DFT results

ScSbS3 (#11), conduction electrons by r²SCAN + spin-orbit coupling (remark: The undoped crystal's own electrons and holes change the coefficient by 10 μV/K or more up to 10¹⁸ per cm³ at 900 K, and the second set's often at heavier doping and lower temperature too. Those values hang on the gap, and on giving electrons and holes the same relaxation time. r2SCAN usually makes a gap too narrow. HSE06 gives these bands a gap of 1.31 eV) -> Seebeck coefficient at 600 K (doping 1e+18 per cm³) -599 μV/K, Seebeck coefficient at 600 K (doping 1e+19 per cm³) -401 μV/K, Seebeck coefficient at 600 K (doping 1e+20 per cm³) -209 μV/K, Seebeck coefficient at 600 K (doping 1e+21 per cm³) -48 μV/K
Ge5TeSe4 (#12), conduction electrons by HSE06 + spin-orbit coupling -> Seebeck coefficient at 600 K (doping 1e+18 per cm³) -251 μV/K, Seebeck coefficient at 600 K (doping 1e+19 per cm³) -354 μV/K, Seebeck coefficient at 600 K (doping 1e+20 per cm³) -197 μV/K, Seebeck coefficient at 600 K (doping 1e+21 per cm³) -100 μV/K